Pt$_3$Cu$_4$Al$_5$ (Cmm2) by PBEsol -> ρ$_{calc}$ 9.623 g cm⁻³, average nearest-neighbour interatomic distance 2.444 Å, unit cell dimension a 4.539 Å, lattice constant b 8.937 Å, c-axis length 8.288 Å, average distance from the Pt site to its first coordination shell 2.543 Å